First-principles data

We ran DFT (PBEsol) on Ca2Rh3Sb (R-3m) and found that its energy of formation is -0.62 eV/atom.

When SrBi2HfO6 (R3) (under 3 GPa) is calculated with HSE12, the calculated band gap is 4.59 eV.